First-principles data

rhombohedral Pt-In compound Pt5In3 (R3m, No. 160)
functional: r²SCAN
total magnetic moment per atom: 0.00 μB/atom

CaLaGe3 (Cmcm), (111) surface
functional: r²SCAN
work function φ: 3.46 eV